Simulation summary

With LAK, we obtain for TaP (tantalum phosphide) (space group #109) ([110] axis strained uniaxially by -0.8%) a ΔE vs. the undeformed cell of 1.336 meV per atom and a uniaxial stress σ (positive in tension) of -3.375 GPa.
Calculations on Pb3MgSe4 (space group R-3m) (-1.5% uniaxial strain along [1-100]) with PBEsol yield a ΔE vs. the undeformed cell of 1.104 meV per atom and a uniaxial stress σ (positive in tension) of -0.869 GPa.